First-principles data

PBEsol on HSE06 geometries predicts that C incorporated on the O sublattice adjacent to Y incorporated on the Hf sublattice in ferroelectric orthorhombic hafnium oxide (charge 0, spin 1/2, on the O site with 4 Hf at a mean 2.18 Å, about C1 symmetry, nucleus: Hf with 6 O at 2.06 to 2.24 Å and 1 C at 2.38 Å, 2.38 Å from the atom with the most spin) (remark: the electron may be partly the host's own) has a Voronoi spin population of the atom of 0.056 electrons.
r²SCAN ΔSCF on r²SCAN+rVV10 geometries predicts that a surface O atom (bonded to H and Si, and to Y of the adsorbate; donating an H bond to O; 0.1 Å above the adsorbate-free surface's top heavy atom) beside intact adsorbed Y(EtCp)3 on (101) surface of α-cristobalite SiO2 with a single-silanol density of 4.9 nm⁻² (areal coverage of 0.61 per square nanometer) (remark: its lab check passed, but had no case like this) has an O 1s core ionization energy (relative to the vacuum level of the surface with no adsorbate, calibrated using one experimental peak) of 538.61 eV, an O 1s core-level shift with respect to the substrate line of 0.64 eV, an initial-state component of the O 1s binding energy shift with respect to the substrate line of 0.68 eV and a core-hole screening contribution to the O 1s BE shift relative to the substrate signal of -0.04 eV.